{"compound": "Cd1 Ga1 Mn2", "space_group": "P4/mmm", "method": "PBEsol", "density of states within about 0.2 eV of the Fermi level [states/eV per atom]": 0.613, "mean Fermi velocity [10⁵ m/s]": 3.670, "spin polarisation near the Fermi level [%]": -39.64, "largest spin moment on one atom [μB]": 2.841, "magnetocrystalline anisotropy (positive for an easy axis) [meV/atom]": 0.237, "magnetocrystalline anisotropy per volume (positive for an easy axis) [MJ/m³]": 2.617}